{"formula": "displacement of 2 H2O from [Ca(H2O)9]²⁺(aq) by SO4²⁻(aq) to form [Ca(SO4)(H2O)7](aq)", "case": "ligand, in any protonation state: sulfate", "xc": "r²SCAN-D4/SMD//B3LYP-D4 with no outer waters", "remark": "the same calculation in ωB97M-V/SMD missed its lab check; the method's mean absolute error on like measurements is 10.1 log units", "log10 of the complex formation constant at 25 °C": 10.7}
{"formula": "the aqueous equilibrium [Ge(H2O)4]²⁺ + C2H4NO2⁻ ⇌ [Ge(C2H5NO2)(OH)(H2O)]⁺ + 2 H2O", "case": "ligand, in any protonation state: glycinate", "xc": "LC-ωPBE-D3(BJ)/SMD//B3LYP-D4 with no outer waters", "remark": "the same calculation in ωB97M-V/SMD missed its lab check; the method's mean absolute error on like measurements is 10.4 log units", "log10 of the complex formation constant at 25 °C": 28.3}
{"formula": "complex-formation step [Fe(C2H3O2)2(H2O)4]⁺ + C2H3O2⁻ → [Fe(C2H3O2)3(H2O)3] + H2O in aqueous medium", "case": "ligand, in any protonation state: acetate", "xc": "PBE0-D3(BJ)/SMD//B3LYP-D4 with no outer waters", "remark": "the same calculation in ωB97M-V/SMD missed its lab check; the method's mean absolute error on like measurements is 10.0 log units", "log10 of the complex formation constant at 25 °C": 10.2}
{"formula": "equilibrium [Ce(C2O4)2(H2O)4]⁻ + C2O4²⁻ ⇌ [Ce(C2O4)3(H2O)2]³⁻ + 2 H2O in aqueous solution", "case": "ligand, in any protonation state: oxalate", "xc": "ωB97M-V/SMD//B3LYP-D4 with 12 explicit outer waters", "remark": "this method missed its lab check; the method's mean absolute error on like measurements is 2.5 log units", "log10 of the complex formation constant at 25 °C": 4.0, "Δ_rG° at 25 °C [kJ mol⁻¹]": -23.0}
{"formula": "reaction [Bi(C2H8NO)(OH)(H2O)5]³⁺ + C2H7NO ⇌ [Bi(C2H6NO)(C2H8NO)(H2O)4]³⁺ + 2 H2O in aqueous solution", "case": "ligand, in any protonation state: ethanolamine", "xc": "r²SCAN-D4/SMD//B3LYP-D4 with no outer waters", "remark": "the same calculation in ωB97M-V/SMD missed its lab check; the method's mean absolute error on like measurements is 10.1 log units", "log10 of the complex formation constant at 25 °C": 9.0}
{"formula": "equilibrium [Ga(C2O4)2(H2O)2]⁻ + C2O4²⁻ ⇌ [Ga(C2O4)3]³⁻ + 2 H2O in aqueous solution", "case": "ligand, in any protonation state: oxalate", "xc": "r²SCAN-D4/SMD//B3LYP-D4 with no outer waters", "remark": "the same calculation in ωB97M-V/SMD missed its lab check; the method's mean absolute error on like measurements is 10.1 log units", "log10 of the complex formation constant at 25 °C": 14.9}
{"formula": "reaction of [Bi(NH3)3(H2O)5]³⁺ with NH3 in water to yield [Bi(NH3)4(H2O)4]³⁺ and H2O", "xc": "DLPNO-CCSD(T)/CBS//B3LYP-D4 plus ωB97M-V/SMD solvation with no outer waters", "remark": "the same calculation in ωB97M-V/SMD missed its lab check; the method's mean absolute error on like measurements is 9.5 log units", "log10 of the complex formation constant at 25 °C": 3.6}
{"formula": "reaction [Co(NO3)(H2O)5]²⁺ + NO3⁻ ⇌ [Co(NO3)2(H2O)4]⁺ + H2O in aqueous solution", "case": "ligand, in any protonation state: nitrate", "xc": "ωB97M-V/SMD//B3LYP-D4 with 12 explicit outer waters plus a DLPNO-CCSD(T) correction found without them", "remark": "the same calculation in ωB97M-V/SMD missed its lab check; the method's mean absolute error on like measurements is 2.3 log units", "log10 of the complex formation constant at 25 °C": -0.1}
{"formula": "aqueous equilibrium [Ce(H2O)9]⁴⁺ + C2H6O7P2²⁻ ⇌ [Ce(C2H6O7P2)(H2O)7]²⁺ + 2 H2O", "case": "ligand, in any protonation state: 1-hydroxyethane-1,1-diphosphonate", "xc": "ωB97M-V/SMD//B3LYP-D4 with 12 explicit outer waters", "remark": "this method missed its lab check; the method's mean absolute error on like measurements is 2.5 log units", "log10 of the complex formation constant at 25 °C": 12.3, "Δ_rG° at 25 °C [kJ mol⁻¹]": -70.3}
{"formula": "the aqueous equilibrium [Ce(H2O)8]³⁺ + C7H4O3²⁻ ⇌ [Ce(C7H4O3)(H2O)6]⁺ + 2 H2O", "case": "ligand, in any protonation state: salicylate", "xc": "PBE0-D3(BJ)/SMD//B3LYP-D4 with no outer waters", "remark": "the same calculation in ωB97M-V/SMD missed its lab check; the method's mean absolute error on like measurements is 10.0 log units", "log10 of the complex formation constant at 25 °C": 20.1}
{"formula": "reaction [Ce(H2O)8]³⁺ + C6H8N3O2⁻ ⇌ [Ce(C6H8N3O2)(H2O)7]²⁺ + H2O in aqueous solution", "case": "ligand, in any protonation state: L-histidinate", "xc": "r²SCAN-D4/SMD//B3LYP-D4 with no outer waters", "remark": "the same calculation in ωB97M-V/SMD missed its lab check; the method's mean absolute error on like measurements is 10.1 log units; Ce's f orbital was held fixed, which can move it by several kJ/mol", "log10 of the complex formation constant at 25 °C": 11.1}
{"formula": "the aqueous equilibrium [Ba(H2O)9]²⁺ + F⁻ ⇌ [BaF(H2O)7]⁺ + 2 H2O", "xc": "ωB97M-V/C-PCM//B3LYP-D4 with no outer waters", "remark": "the same calculation in ωB97M-V/SMD missed its lab check", "log10 of the complex formation constant at 25 °C": 8.1}
{"formula": "aqueous equilibrium [Cu(CN)(H2O)3] + CN⁻ ⇌ [Cu(CN)2(H2O)]⁻ + 2 H2O", "case": "ligand, in any protonation state: cyanide", "xc": "DLPNO-CCSD(T)/CBS//B3LYP-D4 plus ωB97M-V/SMD solvation with no outer waters", "remark": "the same calculation in ωB97M-V/SMD missed its lab check; the method's mean absolute error on like measurements is 9.5 log units", "log10 of the complex formation constant at 25 °C": 18.1}
{"formula": "reaction [Cr(C2H8N2)(H2O)4]³⁺ + C2H8N2 ⇌ [Cr(C2H8N2)2(H2O)2]³⁺ + 2 H2O in aqueous solution", "case": "ligand, in any protonation state: ethylenediamine", "xc": "ωB97M-V/SMD//B3LYP-D4 with no outer waters", "remark": "this method missed its lab check; the method's mean absolute error on like measurements is 9.3 log units", "log10 of the complex formation constant at 25 °C": 15.9, "Δ_rG° at 25 °C [kJ mol⁻¹]": -90.6}
{"formula": "aqueous-phase process [Y(H2O)8]³⁺ + C10H12N2O8⁴⁻ → [Y(C10H12N2O8)(H2O)2]⁻ + 6 H2O", "case": "ligand, in any protonation state: ethylenediaminetetraacetate", "xc": "ωB97M-V/SMD//B3LYP-D4 with no outer waters", "remark": "this method missed its lab check; the method's mean absolute error on like measurements is 9.3 log units", "log10 of the complex formation constant at 25 °C": 49.2, "Δ_rG° at 25 °C [kJ mol⁻¹]": -280.9}
{"formula": "reaction [Ir(H2O)6]³⁺ + C2H7NO ⇌ [Ir(C2H7NO)(H2O)4]³⁺ + 2 H2O in aqueous solution", "case": "ligand, in any protonation state: ethanolamine", "xc": "r²SCAN-D4/SMD//B3LYP-D4 with 12 explicit outer waters", "remark": "the same calculation in ωB97M-V/SMD missed its lab check; the method's mean absolute error on like measurements is 2.9 log units", "log10 of the complex formation constant at 25 °C": 11.4}